Simulation summary

[r2SCAN] monoclinic Sr3IrGa3 [C2/m, monoclinic], 193Ir nuclear gamma resonance (NGR) spectrum: quadrupole splitting (Ir) = -2.17 mm/s, field gradient Vzz (Ir) = -12.8 ×10²¹ V/m², field gradient's asymmetry (Ir) = 0.79
[r²SCAN + spin-orbit coupling] tetragonal VNi14In [P4/mmm, tetragonal]: magnetic anisotropy constant = 0.64 MJ/m³, magnetic anisotropy energy = 0.055 meV per magnetic atom, magnetic anisotropy field = 3.7 T, magnetic hardness parameter = 2.08, bound on the energy product = 37 kJ/m³
[r²SCAN+rVV10] tetragonal SrAu2Te2 [I4_1/amd, tetragonal]: field gradient Vzz (Au) = -41.5 ×10²¹ V/m², field gradient's asymmetry (Au) = 0.19
[r²SCAN + spin-orbit coupling] BaCrRuP2 [I-4m2]: orbital moments (spins along c, Cr) = 0.017 μB, orbital moments (spins along a, Cr) = 0.006 μB